Computed values

crystal, space group, case, theory, remark, result
triclinic C10H4O2S4, "P-1, triclinic", -, LDA, doubtful: it includes the strain energy of another functional's geometry, ΔEf -0.11 eV/atom
rhombohedral Ca4MgTe5 (calcium magnesium telluride), "R-3m, rhombohedral", at 1.5 GPa, HSE06, -, lattice parameter along the a axis 4.395 Å; lattice parameter c 54.00 Å; crystallographic density Dx 4.537 g/cm^3; avg. NN distance rNN 3.094 Å; minimum first-shell distance around Te 2.994 Å; distance from Te to its farthest first-shell neighbor 3.157 Å